{"compound": "Co19Si8B4(11-2) surface", "space_group": "C2, monoclinic", "method": "r²SCAN", "surface energy [J/m²]": 2.31}